First-principles data

With DFT-r2SCAN, we obtain for NbOF in P21/c a theoretical band gap of 0.40 eV.
Calculations on the Fe-Ni compound Fe$_{3}$Ni in #123 with r2SCAN with spin-orbit coupling in second variation yield an orbital moment of the most magnetic atom in r2SCAN of 0.046 μB.
Calculations on Sc$_{2}$Si$_{5}$Sb$_{3}$ in #63 with r2SCAN+rVV10 yield a theoretical band gap of 0.00 eV.
Calculations on α-B$_{6}$O with r2SCAN+rVV10 yield a bulk modulus of 238 GPa. In experiments on it, the bulk modulus is 221 GPa (ceramic, 298 K, with <1% B2O3, extrapolated to zero porosity).
Calculations on W4Fe2Ge in Pnma with DFT-r2SCAN yield a net magnetic moment of 0.00 μB per atom.
Calculations on Ca$_{2}$Ge$_{2}$O$_{6}$(O$_{2}$) in #2 with DFT-r2SCAN yield a largest atomic moment of 0.55 μB and a magnetisation of 0.00 T.
With DFT-PBEsol, we obtain for Mn$_{3}$AlC (manganese aluminum carbide) in #221 a shear modulus of 148 GPa and a Young's modulus of 369 GPa.
With r2SCAN+rVV10, we obtain for Sb$_{2}$SiS$_{6}$ in #81 a net magnetic moment of 0.00 μB per atom.